{"formula": "P3121 BaZnO2(10-10) on I-42d CuInSe2(101)", "xc": "r2SCAN+rVV10", "work of separation [J/m²]": 1.28, "shortest distance across [Å]": 2.04, "interface dipole [eV]": -1.99}
{"formula": "Cmce Ba2PdF6(100) on Amm2 BaTiO3(100)", "xc": "r2SCAN+rVV10", "work of separation [J/m²]": 1.56, "shortest distance across [Å]": 1.94, "interface dipole [eV]": -0.467}
{"formula": "F-43m GaP(100) on I41/a SrWO4(001)", "xc": "r2SCAN+rVV10", "work of separation [J/m²]": 0.880, "shortest distance across [Å]": 2.07, "interface dipole [eV]": 1.16}
{"formula": "monoclinic MgWO4(010) with a face-centered cubic Ag(111) overlayer", "xc": "r2SCAN+rVV10", "remark": "this method failed a lab check: work of separation", "work of separation [J/m²]": 0.555}
{"formula": "B27-TiB(101) with a D03 LaMg3(100) overlayer", "xc": "r2SCAN+rVV10", "work of separation [J/m²]": 2.82, "shortest distance across [Å]": 2.35, "contact potential [eV]": -0.603}
{"formula": "R-3m TlErS2(0001) on I-42d AgInTe2(001)", "xc": "r2SCAN+rVV10", "work of separation [J/m²]": 0.337, "shortest distance across [Å]": 3.09, "interface dipole [eV]": -0.659}
{"formula": "cubic SnTe(100) with a cubic KCl(100) overlayer", "xc": "r2SCAN+rVV10", "work of separation [J/m²]": 0.325, "shortest distance across [Å]": 3.43, "interface dipole [eV]": -0.852}
{"formula": "cubic BeS(110) with a cation-ordered rock-salt Li3NbO4(110) overlayer", "xc": "r2SCAN+rVV10", "work of separation [J/m²]": 0.526, "shortest distance across [Å]": 1.58, "interface dipole [eV]": -1.41}
{"formula": "tetragonal BaTiO3(100) with a rhombohedral LiCoO2(10-14) overlayer", "xc": "r2SCAN+rVV10", "work of separation [J/m²]": 2.59, "shortest distance across [Å]": 1.94, "interface dipole [eV]": -0.243}
{"formula": "cubic AlP(110) with a cubic CaS(100) overlayer", "xc": "r2SCAN+rVV10", "work of separation [J/m²]": 0.407, "shortest distance across [Å]": 2.39, "interface dipole [eV]": -1.30}
{"formula": "hexagonal Ti2AlC(0001) with a trigonal V6C5(0001) overlayer", "xc": "r2SCAN+rVV10", "work of separation [J/m²]": 6.22, "shortest distance across [Å]": 2.13, "contact potential [eV]": 0.528}
{"formula": "cubic BeS(110) with a β-Ta2N(10-10) overlayer", "xc": "r2SCAN+rVV10", "remark": "this method failed a lab check: work of separation", "work of separation [J/m²]": 1.98}
{"formula": "Fm-3m Ni(111) on C2/c SnNb2O6(001)", "xc": "r2SCAN+rVV10", "remark": "this method failed a lab check: work of separation", "work of separation [J/m²]": 1.44}
{"formula": "rock-salt MgO(100) with a rhombohedral Pt2Te3(0001) overlayer", "xc": "r2SCAN+rVV10", "remark": "this method failed a lab check: work of separation", "work of separation [J/m²]": 0.354}
{"formula": "zircon-type YVO4(100) with a fcc Pd(111) overlayer", "xc": "r2SCAN+rVV10", "remark": "this method failed a lab check: work of separation", "work of separation [J/m²]": 0.908}
{"formula": "R-3m NaScO2(0001) on P63mc ZnO(10-10)", "xc": "r2SCAN+rVV10", "work of separation [J/m²]": 1.15, "shortest distance across [Å]": 2.32, "interface dipole [eV]": -4.46}
{"formula": "cubic CaO(100) with a tetragonal CdAs2(100) overlayer", "xc": "r2SCAN+rVV10", "work of separation [J/m²]": 0.489, "shortest distance across [Å]": 2.24, "interface dipole [eV]": 1.31}
{"formula": "orthorhombic FeP2(010) with a tetragonal CuGaS2(103) overlayer", "xc": "r2SCAN+rVV10", "work of separation [J/m²]": 1.20, "shortest distance across [Å]": 2.17, "interface dipole [eV]": 0.171}
{"formula": "hexagonal Li3P(0001) with a cubic TiN(100) overlayer", "xc": "r2SCAN+rVV10", "remark": "this method failed a lab check: work of separation", "work of separation [J/m²]": 0.873}
{"formula": "Ba(110) in contact with Ta2C(0001)", "xc": "r2SCAN+rVV10", "work of separation [J/m²]": 1.95, "work of adhesion (at most twice the metal's surface energy) [J/m²]": 0.798, "contact angle [degrees]": 0, "spacing [Å]": 3.08}
{"formula": "cubic InAs(110) with a hexagonal WSe2(0001) overlayer, fit 2", "xc": "r2SCAN+rVV10", "work of separation [J/m²]": 0.243, "shortest distance across [Å]": 3.32, "interface dipole [eV]": -0.0462}
{"formula": "rhombohedral Ga2O3(0001) with a rhombohedral PtTe(0001) overlayer", "xc": "r2SCAN+rVV10", "remark": "this method failed a lab check: work of separation", "work of separation [J/m²]": 0.509}
{"formula": "cubic Ge(111) with a trigonal MgCl2(0001) overlayer, fit 2", "xc": "r2SCAN+rVV10", "work of separation [J/m²]": 0.192, "shortest distance across [Å]": 3.49, "interface dipole [eV]": -0.188}
{"formula": "Cu(111) in contact with YPO4(100)", "xc": "r2SCAN+rVV10", "remark": "this method failed a lab check: a work of adhesion's change between two substrates", "work of separation [J/m²]": 0.740, "work of adhesion (at most twice the metal's surface energy) [J/m²]": 0.744, "contact angle [degrees]": 127}
{"formula": "orthorhombic KO(111) with a rhombohedral InSe(0001) overlayer", "xc": "r2SCAN+rVV10", "work of separation [J/m²]": 0.282, "shortest distance across [Å]": 3.18, "interface dipole [eV]": 2.31}
{"formula": "orthorhombic YF3(010) with a NaCl-type NdTe(100) overlayer", "xc": "r2SCAN+rVV10", "remark": "this method failed a lab check: work of separation", "work of separation [J/m²]": 0.399}
{"formula": "cubic ZnS(110) with a cubic GeTe(100) overlayer", "xc": "r2SCAN+rVV10", "work of separation [J/m²]": 0.359, "shortest distance across [Å]": 2.48, "interface dipole [eV]": -0.653}
{"formula": "cubic NbC(100) with a cubic LaS(100) overlayer", "xc": "r2SCAN+rVV10", "work of separation [J/m²]": 1.25, "shortest distance across [Å]": 2.64, "contact potential [eV]": -1.76}
{"formula": "rhombohedral Ga2O3(0001) with an α-Al(111) overlayer", "xc": "r2SCAN+rVV10", "remark": "this method failed a lab check: work of separation", "work of separation [J/m²]": 1.86}
{"formula": "Cr(110) in contact with Zr-ended Zr2SnC(0001)", "xc": "r2SCAN+rVV10", "work of separation [J/m²]": 4.27, "work of adhesion (at most twice the metal's surface energy) [J/m²]": 4.27, "contact angle [degrees]": 68.7, "spacing [Å]": 2.57}
{"formula": "trigonal MgBe2N2(0001) with an α-Al(111) overlayer, fit 3", "xc": "r2SCAN+rVV10", "remark": "this method failed a lab check: work of separation", "work of separation [J/m²]": 1.09}
{"formula": "cubic YPo(100) with a hexagonal C(0001) overlayer", "xc": "r2SCAN+rVV10", "work of separation [J/m²]": 0.390, "shortest distance across [Å]": 2.55, "contact potential [eV]": 1.03}